Calculated properties

According to RPA+ on r2SCAN's orbitals, interstitial Mo diffusion in monoclinic ZrO$_{2}$ (q=+2, unpaired electrons: 2) (remark: In HSE06 the form with 0 unpaired electrons is 0.13 eV lower, and its own barrier is 3.35 eV; this method missed its lab check) has a ΔE$_{m}$ ([1 0 1] direction) of 2.73 eV.

At the hybrid DFT (HSE06) level, an interstitial H atom next to Mg-site Ti ($\mathrm{H_{i}}$–$\mathrm{Ti_{Mg}}$) in MgO shows a (-1/0) charge transition level above the VBM of 5.58 eV and a (-1/0) charge transition level below the CBM of 0.97 eV.

At the hybrid DFT (HSE06) level, the Ca self-interstitial ($\mathrm{Ca_{i}}$) in Ca$_{6}$SnO$_{8}$ (Fm$\bar{3}$m) (remark: further charges may be stable) shows a (0/+2) charge transition level above the VBM of 4.33 eV and a (0/+2) charge transition level below the CBM of 0.58 eV.

According to DFT (r2SCAN), the (010) SrSn$_{4}$ surface (Cmcm) (outermost layer a half layer of Sn, subsurface Sn) has a surface energy γ of 0.45 J m-2.

According to r2SCAN+U+rVV10, the (100) C$_{3}$H$_{9}$Cl$_{3}$MnN$_{2}$O$_{2}$ surface (Pca2$_{1}$) (outermost layer H, subsurface H) has a sphere-integrated magnetic moment of the topmost manganese atoms of 4.27 μ_B.

At the r2SCAN+U level, Gd$_{2}$V$_{2}$O$_{7}$ (Fd$\bar{3}$m) shows a magnetization M of 0.18 Bohr magnetons per atom.

At the DFT (r2SCAN) level, the (110) surface of Cu3AsSe4 (I-42m) (ending in Cu2Se2 over CuAsSe2 and, on the other side, ending in CuAsSe2 over Cu2Se2) shows a surface energy averaged over both terminations of 0.31 J m-2 and a directionally averaged mean tensile surface stress f of 0.7 N/m.

At the DFT (r2SCAN) level, the (010) Y$_{3}$Co$_{2}$ surface (Pnnm) (outermost layer Y, subsurface Co, Y, Y and Co) shows a mean in-plane tensile surface stress of 2.0 N/m.

At the DFT (r2SCAN) level, the (10$\bar{1}$0) CaAlSiH surface (P3m1) (outermost layer AlH, subsurface Si and, on the other side, outermost layer Ca, subsurface Si) shows a surface energy averaged over both terminations of 0.96 J m-2, an onset of empty surface states below the bulk CB edge of 0.31 eV and a directionally averaged mean tensile surface stress f of 1.5 N/m.

According to DFT (r2SCAN), the (10$\bar{1}$1) PtCuSn$_{2}$ surface (P$\bar{3}$m1) (outermost layer a half layer of Pt, subsurface Sn) has a mean in-plane tensile surface stress of 0.4 N/m.

According to DFT (r2SCAN), Nd$_{2}$BiO$_{2}$ (I4/mmm) has a shortest Nd–O distance of 2.33 Å and a shortest Nd–Bi distance of 3.66 Å.

According to r2SCAN+rVV10, a neutral Nb vacancy (VNb) in Nb$_{5}$S$_{8}$ (P312) (1a site (0, 0, 0), Nb-rich conditions) has a formation energy E$_{f}$ of 2.06 eV.

At the r2SCAN+rVV10 with HSE06 band edges level, a Nd antisite on the Tl site (NdTl) in TlNdS$_{2}$ (R$\bar{3}$m) (under the most favorable growth conditions for the defect) (remark: further charges may be stable) shows an energy of formation for net charge +2 with the electron chemical potential at the VBM of -0.77 eV, an energy of formation for net charge +1 with the electron chemical potential at the VBM of 1.29 eV and an energy of formation for net charge 0 with the electron chemical potential at the VBM of 3.43 eV.

According to r2SCAN+rVV10 with HSE06 band edges, the Te self-interstitial ($\mathrm{Te_{i}}$) in BiSb$_{7}$Te$_{12}$ (C2/m) (under the most favorable growth conditions for the defect) (remark: further charges may be stable) has an energy of formation for net charge 0 with the electron chemical potential at the VBM of 1.90 eV, an energy of formation for net charge -1 with the electron chemical potential at the VBM of 2.81 eV and an energy of formation for net charge -2 with the electron chemical potential at the VBM of 3.05 eV.

According to r2SCAN with HSE06 band edges, Ca-site Li (LiCa) in Ca$_{4}$(CN$_{2}$)N$_{2}$ (Pnma) (4c site (0.11, 0.25, 0.17)) has a number of unpaired electrons per defect of charge +3 of 2, a number of unpaired electrons per defect of charge 0 of 1 and a number of unpaired electrons per defect of charge -1 of 0.00.

At the DFT (r2SCAN) level, a neutral Fe vacancy in kagome FeSn (P6/mmm) (Fe-rich) shows a formation energy E$_{f}$ of 0.57 eV.

At the DFT (r2SCAN) level, the (110) NaYO$_{2}$ surface (C2/c) (outermost layer Na, subsurface O, from the bulk band edges) shows an ionization energy of 4.71 eV.

According to hybrid DFT (HSE06), Al-site Zn next to Al-site Ga (ZnAl–GaAl) in α-Al$_{2}$O$_{3}$ (R$\bar{3}$c) (remark: some electrons of Ga_Al–Zn_Al(-3) may be the host's own) has a net magnetic moment of the defect with charge -3 of 0 μ_B.

According to r2SCAN+rVV10, a self-localized hole in CdZnSe$_{2}$ (Cm) (remark: no self-trapped carrier was found) has a self-trapping energy E$_{ST}$ of 0.00 eV.

According to r2SCAN with HSE06 band edges, Al-site Mg (MgAl) in GaAlP$_{2}$ (I$\bar{4}$2d) has a (-1/0) charge transition level above the VBM of 0.08 eV and a (-1/0) charge transition level below the CBM of 2.20 eV.

At the r2SCAN+U level, the (11$\bar{1}$) MoSi$_{2}$O$_{6}$ surface (C2/c) (outermost layer O, subsurface Si) shows a surface energy γ of 0.95 J m-2.

At the r2SCAN with HSE06 band edges level, N on S's site in CuGaTeS (Cc) shows a (-1/0) charge transition level above the VBM of 0.04 eV and a (-1/0) charge transition level below the CBM of 1.59 eV.

At the DFT (r2SCAN) level, F on O's site next to La on Zr's site in ZrSiO4 (I41/amd) shows a minimum computed energy of the pair at 4.06 Å relative to the pair at its shortest separation (total charge 0) of 0.39 eV, a minimum computed energy of the pair at 4.25 Å relative to the pair at its shortest separation (total charge 0) of 0.31 eV, a minimum computed energy of the pair at 4.37 Å relative to the pair at its shortest separation (total charge 0) of 0.38 eV, a minimum computed energy of the pair at 4.55 Å relative to the pair at its shortest separation (total charge 0) of 0.17 eV and a minimum computed energy of the pair at 4.91 Å relative to the pair at its shortest separation (total charge 0) of 0.32 eV.

At the r2SCAN+rVV10 level, Sr3Bi2Te2S4 (R-3m) shows an electron affinity of an isolated layer of 4.07 eV, a single-layer thickness (outermost atoms, center to center) of 17.44 Å, a lattice strain on going from bulk to free-standing monolayer of 0.0 %, a bulk layer spacing d of 20.62 Å and a min. interlayer contact length of 4.02 Å.

According to DFT (r2SCAN), a neutral O vacancy in beta-MgMoO4 (C2/m) (site 8j at 0.14 0.36 0.61, O-rich) has a formation energy E$_{f}$ of 4.69 eV.

According to r2SCAN+U, the (10-1) surface of NdNiB5O10 (P21/c) (ending in O over B (out of BO), half a plane of O, O (out of BO) and O) (remark: 4f moments left out) has a sphere-integrated magnetic moment of the topmost nickel atoms of 1.65 μ_B.

At the r2SCAN with HSE06 band edges level, Mg on Be's site in wurtzite BeO (P63mc) (remark: further charges may be stable) shows a (-2/0) charge transition level above the VBM of 9.38 eV and a (-2/0) charge transition level below the CBM of 0.19 eV.

According to hybrid DFT (HSE06), the As self-interstitial ($\mathrm{As_{i}}$) in InAl$_{3}$As$_{4}$ (P$\bar{4}$3m) (remark: further charges may be stable) has a (-1/+1) charge transition level above the VBM of 1.31 eV and a (-1/+1) charge transition level below the CBM of 0.87 eV.

According to DFT (r2SCAN), the (010) Ba(PF$_{6}$)F surface (P$\bar{1}$) (outermost layer a half layer of F, subsurface F) has a change in distance of the outermost F atoms from the slab midplane on relaxation of 0.00 Å.

At the r2SCAN+rVV10 level, Cu4Ge3SiO12 (Pmm2) shows a bulk layer spacing d of 4.80 Å and a min. interlayer contact length of 2.67 Å.

At the DFT (r2SCAN) level, a self-localized electron in BaDy$_{2}$PdO$_{5}$ (P4/mbm) shows a self-trapping energy E$_{ST}$ of 0.88 eV, a depth of the level below the bottom of the conduction band of 1.86 eV, a strain energy of the distorted lattice of 0.98 eV and a migration barrier of 0.40 eV.

At the r2SCAN+U level, the (110) surface of SrMoSiO5 (C2/c) (ending in SiO over O and, on the other side, ending in Sr over O) shows a surface energy averaged over both terminations of 1.22 J m-2, a height of occupied surface states above the valence-band maximum (VBM) of 0.22 eV, an onset of empty surface states below the bulk CB edge of 0.16 eV and a directionally averaged mean tensile surface stress f of -0.8 N/m.